Computed values

According to r2SCAN, rhombohedral In₂Te₃ (space group R3̄c, #167) (remark: doubtful) has a density of states within about 0.4 eV of the Fermi level of 0.283 states/eV per atom. According to PBEsol, rhombohedral CoPd₂Ni (space group R3m, #160) has a volume of 12.7 Å³/atom. According to HSE06, the (10-10) surface of Y2Co3Ge (space group P63/mmc) (13.4 Å film) (remark: doubtful: it includes the strain energy of another functional's geometry) has a surface energy of -1.31 J/m2. According to HSE06, the (112̄0) surface of trigonal PdNi₅ (space group P3̄m1, #164) (7.6 Å thick film) has a net magnetic moment of 0.81 μB/atom. According to HSE06, Sr4SbAsBr2 (space group I-4m2) has a density of 4.188 g/cm³, a mean distance to the nearest neighbour of 3.150 Å, a lattice constant a of 6.418 Å, a lattice constant c of 13.61 Å, a mean distance from Sb to its 6 nearest neighbours of 3.235 Å and a mean distance from As to its 6 nearest neighbours of 3.153 Å. At the HSE06 level, a neutral native C interstitial (Cᵢ) in monoclinic Zr₈CO₃ (space group C2/m, #12) (36-site supercell, all Δμ = 0 relative to the elemental phases) (remark: doubtful: it includes the strain energy of another functional's geometry) shows a formation energy of -1.57 eV. At the EAM (force field) level, TiNiPt2Al2 (space group Pm) shows a volume of 14.9 Å³/atom. According to HISS, a neutral Ta vacancy (next to 8 Ta) in Ta5Rh (space group Cmmm) (36-atom cell) has a density of states within about 0.4 eV of the Fermi level of 0.569 states/eV per atom.